Simulation summary

- low-density amorphous InGaZnO<sub>4</sub> (4.75 g/cm³), O vacancy (charge +1; the missing O was bonded to 3 In and 1 Ga; nearest metals In at 2.3 Å, Ga at 2.3 Å, In at 2.4 Å, In at 2.5 Å and In at 3.6 Å): LAK on r²SCAN geometries (remark: not checked against measurements; a learned potential made the glass; this form is never the stable one in HSE06) standard deviation of the whole ESR pattern from In, Ga and H hyperfine splittings 265.1 mT, standard deviation of the whole ESR pattern from In, Ga and H hyperfine splittings (without the nucleus that adds most) 100.6 mT, participation ratio of the spin (as a share of a cell of about 170 atoms) 0.059
- amorphous Ga-Zn oxide (Ga:Zn = 1:1), O vacancy holding one H (charge 0; as H on metal; the missing O was bonded to 2 Ga and 2 Zn; nearest metals Zn at 1.9 Å, Zn at 2.0 Å, Ga at 2.4 Å, Ga at 2.4 Å and Zn at 3.1 Å): r2SCAN (remark: not checked against measurements; a learned potential made the glass; this form is never the stable one in HSE06) standard deviation of the whole ESR pattern from In, Ga and H hyperfine splittings 75.2 mT, standard deviation of the whole ESR pattern from In, Ga and H hyperfine splittings (without the nucleus that adds most) 3.8 mT, participation ratio of the spin (as a share of a cell of about 160 atoms) 0.042
- a-In–Ga–Zn–O with cation ratio In:Ga:Zn = 3:1:2, interstitial H (charge 0; as H on metal; nearest metals Zn at 1.7 Å, Zn at 1.9 Å, In at 2.7 Å, Ga at 3.1 Å and In at 3.3 Å): LAK on r²SCAN geometries (remark: not checked against measurements; a learned potential made the glass; the structure isn't a minimum in HSE06; this form is never the stable one in HSE06) standard deviation of the whole ESR pattern from In, Ga and H hyperfine splittings 16.2 mT, standard deviation of the whole ESR pattern from In, Ga and H hyperfine splittings (without the nucleus that adds most) 6.9 mT, participation ratio of the spin (as a share of a cell of about 170 atoms) 0.037
- amorphous In-Ga-Zn oxide (In:Ga:Zn = 1:3:6), O vacancy (charge +1; the missing O was bonded to 1 Ga and 2 Zn; nearest metals Zn at 1.8 Å, Ga at 1.8 Å, Ga at 2.8 Å, Zn at 2.9 Å and Zn at 3.4 Å): r2SCAN (remark: not checked against measurements; a learned potential made the glass; it may ionize in a larger cell; this form is never the stable one in HSE06) standard deviation of the whole ESR pattern from In, Ga and H hyperfine splittings 36.3 mT, standard deviation of the whole ESR pattern from In, Ga and H hyperfine splittings (without the nucleus that adds most) 15.5 mT, participation ratio of the spin (as a share of a cell of about 150 atoms) 0.073